Simulation summary

| Compound | Symmetry | Theory | Remark | Conduction-band effective mass [m_e] |
|---|---|---|---|---|
| HgMg3STe3 | Amm2, orthorhombic | DFT-r2SCAN | - | 0.15 |
| BaPdF6 | Fm-3m, cubic | DFT (LDA) | doubtful | 1.19 |
| K2ZrF6 | P-31m, trigonal | DFT-HSE06 | - | 0.71 |
| ordered Rb1.5K0.5S | P-4m2, tetragonal | DFT-HSE06 | - | 0.36 |